First-principles data

formula & space group & case & method & remark & result \\
\hline
cubic Al$_2$Sc & Fd-3m, cubic & unsupported (100) film with a thickness of 1.83 nm, made, 19 atomic layers, both faces Al-terminated, 300 K, current along the less conductive in-plane <110> axis & r²SCAN & not checked against measurements & ballistic Landauer conductance per width 8.50 G₀/nm; ballistic conductance per unit cross-sectional area 0.360 ×10¹⁵ S/m²; ballistic conductance per unit area normalised by its bulk value 0.663; conductivity relative to bulk at the same constant relaxation time 0.465 \\
tetragonal NbAs & I4$_1$md, tetragonal & unsupported (001) film with a thickness of 2.95 nm, made, 20 atomic layers, unlike faces with the top one Nb-terminated, with 8.3 N atoms/nm² adsorbed in an ordered layer on the top face, 300 K, current along the less conductive in-plane <100> axis & r²SCAN & not checked against measurements & conductance per unit width in the ballistic limit (Fermi energy shifted by -0.2 eV) 11.7 G₀/nm; conductance per unit width in the ballistic limit (Fermi energy shifted by -0.1 eV) 10.4 G₀/nm; conductance per unit width in the ballistic limit (Fermi energy shifted by +0.1 eV) 5.29 G₀/nm; conductance per unit width in the ballistic limit (Fermi energy shifted by +0.2 eV) 4.74 G₀/nm \\
hexagonal Al$_3$Ir & P6$_3$/mmc, hexagonal & unsupported (11-20) film with a thickness of 0.21 nm, made, 1 atomic layer, 300 K, current along [0001] & RPBE on rescaled r2SCAN geometries & not checked against measurements; partly reconstructed from the ideal cut & ballistic Landauer conductance per width 2.40 G₀/nm; ballistic conductance per unit cross-sectional area 0.861 ×10¹⁵ S/m²; ballistic conductance per unit area normalised by its bulk value 2.28; conductivity relative to bulk at the same constant relaxation time 2.00 \\
hexagonal Ru & P6$_3$/mmc, hexagonal & unsupported (10-10) film with a thickness of 1.17 nm, made, 10 atomic layers, both faces Ru-terminated and cut 0.78 Å above the next layer, with 8.7 Cl atoms/nm² adsorbed in an ordered layer on the top face, 300 K, current along [1-210] & PBEsol on rescaled r2SCAN geometries & not checked against measurements; functionals differ widely on its moments; the adsorbed atoms are so close that they probably repel and overlap & conductance per unit width in the ballistic limit (Fermi energy shifted by -0.2 eV) 18.4 G₀/nm; conductance per unit width in the ballistic limit (Fermi energy shifted by -0.1 eV) 17.5 G₀/nm; conductance per unit width in the ballistic limit (Fermi energy shifted by +0.1 eV) 18.6 G₀/nm; conductance per unit width in the ballistic limit (Fermi energy shifted by +0.2 eV) 18.9 G₀/nm \\
orthorhombic HfSi$_2$ & Cmcm, orthorhombic & unsupported (110) film with a thickness of 0.83 nm, made, 14 atomic layers, both faces Si-terminated and cut 0.38 Å above the next Si layer, 300 K, current along [001] & PBEsol on rescaled r2SCAN geometries & not checked against measurements & conductance per unit width in the ballistic limit (Fermi energy shifted by -0.2 eV) 5.68 G₀/nm; conductance per unit width in the ballistic limit (Fermi energy shifted by -0.1 eV) 4.94 G₀/nm; conductance per unit width in the ballistic limit (Fermi energy shifted by +0.1 eV) 4.54 G₀/nm; conductance per unit width in the ballistic limit (Fermi energy shifted by +0.2 eV) 4.33 G₀/nm \\
hexagonal TaSi$_2$ & P6$_2$22, hexagonal & unsupported (0001) film with a thickness of 1.31 nm, made, 6 atomic layers, 300 K, current along [11-20] & PBEsol on rescaled r2SCAN geometries & not checked against measurements & ballistic Landauer conductance per width 9.50 G₀/nm; ballistic conductance per unit cross-sectional area 0.563 ×10¹⁵ S/m²; ballistic conductance per unit area normalised by its bulk value 1.51; conductivity relative to bulk at the same constant relaxation time 1.19 \\
Ta2N & P-3m1 & free-standing 0.71 nm thick (10-10) film, 8 atomic layers, both faces Ta-terminated and cut 0.89 Å above the next Ta layer, 300 K, current along [1-210] & r²SCAN & not checked against measurements; magnetic here, unlike the bulk, perhaps spuriously; functionals differ widely on its moments & conductance per unit width in the ballistic limit (Fermi energy shifted by -0.2 eV) 6.93 G₀/nm; conductance per unit width in the ballistic limit (Fermi energy shifted by -0.1 eV) 6.02 G₀/nm; conductance per unit width in the ballistic limit (Fermi energy shifted by +0.1 eV) 6.81 G₀/nm; conductance per unit width in the ballistic limit (Fermi energy shifted by +0.2 eV) 7.47 G₀/nm \\
cubic Ir & Fm-3m, cubic & unsupported (100) film with a thickness of 5.01 nm, made, 26 atomic layers, 300 K, current along [011] & PBEsol + non-self-consistent spin-orbit coupling on rescaled r2SCAN geometries & not checked against measurements & ballistic Landauer conductance per width 98.0 G₀/nm; ballistic conductance per unit cross-sectional area 1.52 ×10¹⁵ S/m²; ballistic conductance per unit area normalised by its bulk value 0.785; conductivity relative to bulk at the same constant relaxation time 0.685 \\
cubic OsSi & Pm-3m, cubic & unsupported (110) film with a thickness of 0.62 nm, made, 3 atomic layers, 300 K, current along [001] & PBEsol on rescaled r2SCAN geometries & not checked against measurements & ballistic Landauer conductance per width 8.25 G₀/nm; ballistic conductance per unit cross-sectional area 1.03 ×10¹⁵ S/m²; ballistic conductance per unit area normalised by its bulk value 2.31; conductivity relative to bulk at the same constant relaxation time 1.07 \\
cubic Ni & Fm-3m, cubic & unsupported (100) film with a thickness of 2.94 nm, made, 17 atomic layers, 300 K, current along [001] & RPBE on rescaled PBEsol geometries & not checked against measurements & ballistic Landauer conductance per width 59.5 G₀/nm; ballistic conductance per unit cross-sectional area 1.53 ×10¹⁵ S/m²; ballistic conductance per unit area normalised by its bulk value 0.865; conductivity relative to bulk at the same constant relaxation time 0.833; G↑/(G↑ + G↓) in the ballistic limit (↑ = majority spin) 31 % \\
hexagonal TaN & P-6m2, hexagonal & unsupported (0001) film with a thickness of 1.3 nm, made, 9 atomic layers, both faces Ta-terminated, with 6.7 N atoms/nm² adsorbed in an ordered layer on the top face, 300 K, current along [11-20] & PBEsol on rescaled r2SCAN geometries & not checked against measurements; a slightly lower magnetic state may exist & ballistic Landauer conductance per width 7.93 G₀/nm; ballistic conductance per unit cross-sectional area 0.475 ×10¹⁵ S/m²; ballistic conductance per unit area normalised by its bulk value 10.2; conductivity relative to bulk at the same constant relaxation time 9.39 \\
cubic Nb$_3$Al & Pm-3n, cubic & unsupported (110) film with a thickness of 1.01 nm, made, 11 atomic layers, both faces Nb-terminated and cut 0.92 Å above the next Al layer, 300 K, current along [1-10] & PBEsol on rescaled r2SCAN geometries & not checked against measurements; functionals differ widely on its moments & ballistic Landauer conductance per width 8.59 G₀/nm; ballistic conductance per unit cross-sectional area 0.663 ×10¹⁵ S/m²; ballistic conductance per unit area normalised by its bulk value 0.667; conductivity relative to bulk at the same constant relaxation time 0.525 \\